At the HISS level, the (110) facet of YGe3 in No. 63 (film thickness 7.8 Å) (remark: doubtful: it includes the strain energy of another functional's geometry) shows a surface energy γ of 1.1 J/m2.
According to mBEEF, the (100) facet of Sr2TeH2 in No. 139 (film thickness 8.2 Å) (remark: doubtful: it includes the strain energy of another functional's geometry) has a surface energy γ of 0.8 J/m2.
According to r2SCAN+SOC, the (11-20) surface of Ti4InC2P in P-6m2 (4.7 Å film) (remark: doubtful: it includes the strain energy of another functional's geometry) has a surface energy γ of 2.3 J/m2.
According to BLYP, the (100) facet of Na2AgPO4 in No. 121 (film thickness 12.1 Å) (remark: doubtful: it includes the strain energy of another functional's geometry) has a surface energy γ of 0.8 J/m2.
According to DFT (PBEsol), the (100) facet of RuSn2 in No. 140 (film thickness 12.7 Å) has a surface energy γ of 1.3 J/m2.
At the r2SCAN meta-GGA level, the (100) surface of YAu2Al2 in I4/mmm (8.2 Å film) shows a surface energy γ of 1.4 J/m2.
At the vdW-DF level, the (10-10) surface of Sc3Au2CuZn3 in P-62m (12.2 Å film) (remark: doubtful: it includes the strain energy of another functional's geometry) shows a surface energy γ of 1.6 J/m2.
According to DFT (PBEsol), the (11-20) facet of ordered YP0.8Sb0.2 in No. 166 (film thickness 4.0 Å) has a surface energy γ of 1.3 J/m2.
At the DFT (PBEsol) level, the (100) facet of SrCuGa2Al in No. 119 (film thickness 8.4 Å) shows a surface energy γ of 1.1 J/m2.
According to r2SCAN meta-GGA, the (001) facet of CoS2Cl2 in No. 12 (film thickness 20.9 Å) (remark: doubtful: a missing or small moment may come from starting with too little spin, or none) has a surface energy γ of 0.4 J/m2.
According to vdW-DF-C09, the (110) facet of Pd8Sn in No. 139 (film thickness 17.6 Å) has a surface energy γ of 2.1 J/m2.
At the DFT-LDA level, the (100) facet of Sc4Ga2O in No. 139 (film thickness 8.4 Å) (remark: doubtful: it includes the strain energy of another functional's geometry) shows a surface energy γ of 1.5 J/m2.
According to MACE-MPA-0 (machine-learned potential), the (11-20) facet of VFeSb in No. 194 (film thickness 8.7 Å) has a surface energy γ of 0.6 J/m2.
At the HSE12s level, the (11-20) facet of Hf3ZrN3 in No. 160 (film thickness 6.4 Å) (remark: doubtful: it includes the strain energy of another functional's geometry) shows a surface energy γ of 2.5 J/m2.
According to DFT-LDA, the (11-20) facet of Y2SnN in No. 166 (film thickness 7.0 Å) (remark: doubtful: it includes the strain energy of another functional's geometry) has a surface energy γ of 1.5 J/m2.
According to r2SCAN meta-GGA, the (101) facet of W5Si3-type pentavanadium trisilicide (film thickness 4.2 Å) has a surface energy γ of 2.4 J/m2.